formula  system  method  remark  Arrhenius activation energy for reaction from the adsorbed state (250 °C) [eV]  log k (base 10, k in s⁻¹) for the surface reaction from the adsorbed state at 250 °C  log10(k_rev/s⁻¹) at 250 °C  log10 γ (γ = reaction probability per collision) at 250 °C
amorphous SiO2 with 4.1 OH per nm²  reaction O-H* + AlMe3 → O-AlMe2* + CH4 (AlMe3 = trimethylaluminium) at a full inhibitor layer of (dimethylamino)trimethylsilane (bound by SiMe3(NMe2) + H* → SiC3H9* + C2H7N; 2.8 per nm²), 1.45 nm² cell, gas at 10 Pa  transition-state theory on ωB97M-V//r2SCAN+rVV10  not checked against measurements; one patch of a glass that a learned potential made; the slab has a lower form; with estimated vibrations  0.99  -1.2  -12.3  -12.3